DFT results

r²SCAN+rVV10 run on OH-terminated α-cristobalite SiO2(101) with 4.9 single Si-OH groups per nm², band of the O-H stretch of weakly hydrogen-bonded OH bonded to Si (one mode per cell) at the reacting site before the step O-Hf(C5H5)(NMe2)(OH)* + H2O → O-Hf(C5H5)(OH)2* + HNMe2 (earlier: HfCp(NMe2)3 binds at O-H and loses NMe2 as HNMe2, then H2O replaces the grafted group's NMe2 with OH, releasing HNMe2), cell covering 1.6 square nanometres (remark: such values missed their lab check in r2SCAN+rVV10) finished: ν̃_harm = 3675 cm^-1, harmonic frequency with H replaced by D = 2678 cm^-1
r²SCAN+rVV10 run on amorphous Si3N4 with 4.3 F and 4.3 NH per nm², band of the Si-N stretch of NH bonded to two Si (mixed with the Si-F stretch of F bonded to Si; one mode per cell), cell covering 1.2 square nanometres (remark: such values missed their lab check in r2SCAN+rVV10; one small patch, and a learned potential made the glass) finished: ν̃_harm = 933 cm^-1
PBEsol run on amorphous HfO2 surface with 6.7 OH groups per nm², band of the bend of OH bonded to two Hf (the 4th highest in wavenumber of 4 such; one mode per cell) at the reacting site after the step O-H* + MoO2Cl2 → O-MoO2Cl* + HCl, cell covering 1.2 square nanometres (remark: such values missed their lab check in r2SCAN+rVV10; one small patch, and a learned potential made the glass; the product may have lower forms) finished: ν̃_harm = 644 cm^-1
r2SCAN run on wurtzite GaN in P63mc, Be on Ga's site next to Sc on Ga's site, charge 0, Cs symmetry, local vibrational mode: the 4th highest of 5, in a phonon gap (remark: its lab check passed, but had no case like this) finished: ν_harm = 456 cm^-1
r²SCAN+rVV10 run on otherwise hydrogen-terminated Si(110) surface, band of the symmetric B-H stretch of BH2 bonded to two Ge (one mode per cell) at the reacting site after the step B2H6(g) → BH3* + BH3(g) (at two bonded surface atoms (bare Ge and bare Ge)), cell covering 1.3 square nanometres (remark: the product may have lower forms) finished: ν̃_harm = 2541 cm^-1, 0→1 transition wavenumber (Morse oscillator estimate) = 2439 cm^-1, harmonic frequency with H replaced by D = 1831 cm^-1
rev-vdW-DF2 run on hydroxylated alpha-Al2O3 (0001) carrying 15.3 × 10¹⁴ bridging OH/cm², band of the O-H stretch of hydrogen-bonded OH bonded to Hf (one mode per cell) at the reacting site after the step O-H* + O-Hf(OH)3* → (O)2Hf(OH)2* + H2O (earlier: HfCl4 binds at O-H and loses Cl as HCl, then H2O replaces the grafted group's Cl with OH, releasing HCl (three times)), cell covering 1.4 square nanometres (remark: such values missed their lab check in r2SCAN+rVV10; the product may have lower forms) finished: ν̃_harm = 3597 cm^-1